DFT results

According to r²SCAN+rVV10, InTe2 (Cmcm) has a states at the Fermi level per eV per atom of its element (In 5s) of 0.017, a states at the Fermi level per eV per atom of its element (In 5p) of 0.024, a states at the Fermi level per eV per atom of its element (Te 5s) of 0.012 and a states at the Fermi level per eV per atom of its element (Te 5p) of 0.34.
According to r²SCAN+U, CuSnTeO6 (C2/c) has a nearest neighbours (Te–O) of 1.91 Å, a nearest neighbours (Cu–O) of 1.99 Å and a nearest neighbours (Sn–O) of 2.02 Å.
At the r2SCAN meta-GGA level, Zr4TiRu5 (P4/mmm) shows a mean Bader basin volume (Zr) of 12.9 Å³, a mean Bader basin volume (Ti) of 9.8 Å³ and a mean Bader basin volume (Ru) of 21.2 Å³.
According to r²SCAN+U shifted to the HSE06 gap, Bi2CuFeO6 (R3) has a computed onset above band gap of 0.41 eV, an onset of direct absorption at 10 per μm of 1.80 eV, a direct absorption at 589 nm of 43 per μm and an efficiency of an ideal solar cell 0.5 μm thick by direct absorption of 20.4 %.